Computed values

Na2AgAsS4 in I-4 | GGA-PBEsol | formation energy -0.53 eV/atom
Sc$_{3}$CoGa$_{3}$Ge$_{2}$ in P$\bar{6}$2m, +1.5% uniaxial strain along [1-100] | r²SCAN | cell volume per atom 16.8 A^3/atom
Ga$_{4}$Al$_{2}$As$_{3}$P$_{3}$ in P3m1 | GGA-PBEsol | calculated minimum direct band gap 1.092 eV
Ir$_{2}$RhCo$_{4}$Ni in P4/mmm | vdW-DF-C09 | total magnetic moment per atom 0.50 μ_B/atom
NiCo$_{4}$Ge$_{2}$ in R$\bar{3}$m, -1.5% biaxial strain in the (0001) plane | r²SCAN | density of states N(E) averaged over approximately E$_{F}$ ± 0.2 eV 0.491 states/eV per atom | spin polarization P close to the Fermi level -6.00 % | largest on-site spin moment 1.215 μB
SrMnSn$_{3}$ in Pm$\bar{3}$m, on the lattice of SrMnGa3 | r²SCAN | average nearest-neighbor distance 2.561 angstrom | average of the 2 shortest interatomic distances from the Sn site 2.365 angstrom
TlAsP$_{2}$S$_{6}$ in P2$_{1}$ | HSE | calculated VBM–CBM gap 3.10 eV
MgHg3S2Se2 in R3m | HSE | calculated VBM–CBM gap 0.50 eV
CdAt$_{2}$ in I$\bar{4}$2d | r2SCAN+rVV10 | calculated minimum direct band gap 2.057 eV
Mn$_{3}$Sn$_{2}$Se$_{2}$ in R$\bar{3}$m | GGA-PBEsol | cell volume per atom 16.9 A^3/atom
Li$_{2}$CdSiS$_{2}$Te$_{2}$ in C2 | GGA-PBEsol | cell volume per atom 24.4 A^3/atom
Pb5Sn2S7 in C2/m, at 2 GPa | HSEsol | absorption edge at α = 10 μm⁻¹ 1.494 eV | reflectance at 589 nm 44.57 % | index of refraction n for 589 nm light 4.597 | optical extinction coefficient at a wavelength of 589 nm 1.360 | index of refraction n for 193 nm light 0.896 | optical extinction coefficient at a wavelength of 193 nm 1.842
KRuBi$_{2}$O$_{6}$ in R3, -3.6% biaxial strain in the (0001) plane, other dimensions held | HSE | largest on-site spin moment 1.943 μB
KAlSe$_{2}$ in I$\bar{4}$2d | MS2 | average electron effective mass 0.28 m_0
MgScTi$_{4}$Co$_{6}$ in I4/mmm, at 5 GPa | CHGNet 0.3.0 (machine-learned potential) | cell volume per atom 13.2 A^3/atom
Co$_{3}$Pd$_{2}$Ni in Imma | r2SCAN+rVV10 | total magnetic moment per atom 1.24 μ_B/atom
Ti$_{2}$Si$_{3}$C$_{5}$ in I$\bar{4}$m2 | r²SCAN | density 3.489 g/cm³ | average nearest-neighbor distance 1.932 angstrom | lattice parameter a 3.157 angstrom | unit-cell edge length c 22.92 angstrom | average of the 4 shortest interatomic distances from the Ti site 2.021 angstrom
Ca3P2 in P63/mmc | LDA (remark: doubtful: it includes the strain energy of another functional's geometry) | formation energy -1.05 eV/atom [experimental value: Ca3P2 (phase not stated): formation enthalpy = -506.5 kJ/mol (298 K, relative to white phosphorus)]
Y$_{6}$PbGe$_{3}$Si$_{4}$ in P1, -3% biaxial strain in the (001) plane | r²SCAN | lattice parameter a 5.634 angstrom | b-axis length 7.238 angstrom | unit-cell edge length c 8.396 angstrom | density 5.952 g/cm³ | average nearest-neighbor distance 2.611 angstrom | shortest Si–neighbor distance in the first coordination shell 2.371 angstrom
Zr$_{3}$Ga$_{3}$Al$_{2}$ in Pmmm | r²SCAN | Debye temperature from elastic constants 419.5 K
CuTiO3 in P-1 | sX-LDA | calculated minimum direct band gap 4.809 eV | largest on-site spin moment 0.838 μB
H$_{2}$Ca$_{2}$O$_{3}$ in P$\bar{3}$m1, +1.6% uniaxial strain along [11-20], other dimensions held | rev-vdW-DF2 | average electron effective mass 0.52 m_0
InSiTe$_{3}$ in C2/m | evGW0@PBEsol | calculated VBM–CBM gap 1.00 eV
AgHBr$_{2}$ in I4/mcm | GGA-PBEsol (remark: without LO-TO splitting) | ω$_{max}$(Γ) 913 cm^-1
Al$_{3}$B$_{5}$N$_{6}$Sb$_{2}$ in Pm | optPBE-vdW (remark: doubtful: it includes the strain energy of another functional's geometry) | formation energy -0.31 eV/atom
TiIrRhGa in I$\bar{4}$m2 | optB86b-vdW | density of states N(E) averaged over approximately E$_{F}$ ± 0.2 eV 0.275 states/eV per atom | average Fermi velocity 6.465 10⁵ m/s
TiTaFeCo in F-43m, -3% biaxial strain in the (001) plane | mBEEF | total magnetic moment per atom 0.47 μ_B/atom
Ta2MoSe2Te4 in P3m1 | r2SCAN+rVV10 | cell volume per atom 25.9 A^3/atom
MgIr$_{2}$O$_{6}$ in P$\bar{4}$2$_{1}$m | LDA | density of states N(E) averaged over approximately E$_{F}$ ± 0.4 eV 0.585 states/eV per atom
Sb$_{2}$S$_{2}$Te in I4/mmm | r2SCAN+rVV10 | density of states N(E) averaged over approximately E$_{F}$ ± 0.2 eV 0.289 states/eV per atom
Sr3TiPbO7 in I4mm | HSE | cell volume per atom 14.2 A^3/atom
WCo$_{3}$Al$_{2}$ in P4/mmm | MACE-MPA-0 (machine-learned potential) | bulk modulus B 230 GPa